thorium tritelluride (P21/m); r2SCAN+rVV10; net magnetic moment μ: 0.00 Bohr magnetons per atom
YHf2SbO8 (P1); r²SCAN; net magnetic moment μ: 0.00 Bohr magnetons per atom